Calculated properties

r2SCAN+rVV10 predicts that the band of the antisymmetric C-H stretch of CH3 bonded to N (the higher in wavenumber of 2 such; 2 modes per cell) at the reacting site after the step O-H* + Hf(NEtMe)4 → O-Hf(NEtMe)3* + HNEtMe on Si(100)-(2×1):H,OH (one of each per dimer, OH at the same end of every dimer in a row) (supercell cross-section 1.2 nm²) (remark: the product may have lower forms) has a min. harmonic freq. in the band of 3040 cm-1, a harmonic wavenumber of the highest mode in the band of 3072 cm-1, a harmonic frequency (E ⊥ surface) of 3066 cm-1 and a ν̃_harm for in-plane polarised light of 3051 cm-1.
r2SCAN+rVV10 gives the band of the rock of CH2 bonded to C and N (mixed with the rock of CH3 bonded to C; rock of CH3 bonded to N; the higher in wavenumber of 2 such; 2 modes per cell) at the reacting site after the step O-H* + Hf(NEtMe)4 → O-Hf(NEtMe)3* + HNEtMe on Ge(100)-(2×1), with one OH and one H on each dimer, and every OH on the same side of the row (1.3 nm² cell) (remark: the product may have lower forms) a min. harmonic freq. in the band of 1159 cm-1 and a harmonic wavenumber of the highest mode in the band of 1164 cm-1.
r2SCAN+rVV10 predicts that the band of the O-H stretch of hydrogen-bonded OH bonded to Si (2 modes per cell) at the reacting site before the step Hf-O-H* + HfCl4 → Hf-O-HfCl3* + HCl (earlier: HfCl4 binds at O-H and loses Cl as HCl, then H2O replaces the grafted group's Cl with OH, releasing HCl (three times)) on low-cristobalite SiO2(101) (single-silanol coverage: 4.9 nm⁻²) (supercell cross-section 1.6 nm²) (remark: such values missed their lab check in r2SCAN+rVV10) has a min. harmonic freq. in the band of 3330 cm-1, a harmonic wavenumber of the highest mode in the band of 3359 cm-1, a harmonic frequency (E ⊥ surface) of 3355 cm-1 and a ν̃_harm for in-plane polarised light of 3336 cm-1.
r2SCAN+rVV10 gives the band of the antisymmetric Mo-F stretch of F bonded to Mo (2 modes per cell) at the reacting site after the step N-MoF5* + N2H4 → N-MoF4(NHNH2)* + HF (earlier: MoF6 binds at N-H and loses F as HF; one surface proton had also moved) on β-Si3N4(0001) surface terminated with 6.0 NH2 and 6.0 NH per nm² (supercell cross-section 1.5 nm²) (remark: such values missed their lab check in r2SCAN+rVV10; the product may have lower forms; less sure, as it couples to atoms that were held) a min. harmonic freq. in the band of 483 cm-1, a harmonic wavenumber of the highest mode in the band of 512 cm-1, a harmonic frequency (E ⊥ surface) of 512 cm-1 and a ν̃_harm for in-plane polarised light of 492 cm-1.